formula & case & method & remark & result \\
\hline
InGaP$_2$(112) [P$\bar{4}$m2] [zincblende (110)]/HgCdTe$_2$(100) [P$\bar{4}$m2] [zincblende (110)] stack & - & r2SCAN+rVV10 & - & ideal work of separation 0.57 J m-2; shortest interfacial contact distance 2.47 Å; interfacial dipole shift 0.25 eV \\
Nb$_3$Sn(110) [Pm$\bar{3}$n]/AlN(11$\bar{2}$0) [P6$_3$mc] & - & r2SCAN+rVV10 with HSE06 band edges & this method failed a lab check: a barrier's change between two metals on one substrate & Schottky barrier to the conduction band 2.59 eV; Schottky barrier to the valence band 3.05 eV \\
substitutional In on the Si site at the ZrSi(001)/Si(111) interface & impurity sheet density 1.95×10¹⁴ cm⁻² & hybrid DFT (HSE06) & the contact is strongly strained; an idealized interface; the same calculation in r2SCAN failed its lab check & energy on the substitutional site in the interior of Si relative to the main interface site 1.08 eV; energy at the substitutional site in the third Si atomic layer relative to the main interface site 0.67 eV; energy change on moving the impurity from the main interface site to a substitutional site in the second atomic layer of Si 0.00 eV; relative energy (Si site in bulk-like ZrSi vs. main interface site) 1.54 eV \\
junction between InP and In$_{0.5625}$Al$_{0.4375}$As$_{0.75}$P$_{0.25}$ grown on InP(001) & - & HSE06 + SOC & - & CBM of the second layer relative to the first layer 0.242 eV; VBM of the first layer relative to the second layer -0.146 eV; theoretical E$_g$(first layer) 1.384 eV; theoretical E$_g$(second layer) 1.480 eV \\
largely disordered MgNi/HfO$_2$ gate stack, with 2 interfacial O atoms per nm² & - & DFT (r2SCAN) & a learned potential made the glass; this method failed its lab check & eWF 3.727 eV \\
GaN(000$\bar{1}$)–Mg$_2$La interface & - & DFT (r2SCAN) & - & interface energy -0.33 J m-2 \\
Cu$_2$CdGeS$_4$(010) [Pmn2$_1$] deposited on CaS(100) [Fm$\bar{3}$m] & - & r2SCAN+rVV10 with HSE06 band edges & - & VBM of the film relative to the substrate 0.58 eV; CBM of the film relative to the substrate -1.12 eV \\
PtCoO$_2$(01$\bar{1}$2) [R$\bar{3}$m]/TaRuSb(110) [F$\bar{4}$3m] & - & r2SCAN+rVV10 with HSE06 band edges & this method failed a lab check: a barrier's change between two metals on one substrate & Schottky barrier to the conduction band 0.62 eV; Schottky barrier to the valence band 0.63 eV \\